Crystal  Case  Theory  Remark  Isotropic ⁵⁹Co hyperfine coupling a [MHz]  Axial ⁵⁹Co hyperfine coupling b (A∥ = a + 2b) [MHz]
2H-AlN  Co-for-Al substitution, charge 0, spin 2, about Cs symmetry, nucleus: Co with 4 N at 1.93 to 1.96 Å, part of the defect and with the most spin  HSE06  transition-metal guests' couplings missed their lab check; the orbital term is left out, and may be large  -129  44.3